Computed values

| crystal | space group | functional | theoretical band gap [eV] |
|---|---|---|---|
| Zn3BeSe4 | P-43m | an optimally tuned hybrid with spin-orbit coupling | 3.51 |
| Y3AlO6 | Cmc21 | HSE06 | 6.10 |
| Na3ScBr6 | P-31c | HSE06 | 4.87 |
| AgCuAl2Se4 | I-42m | HSE06 | 1.75 |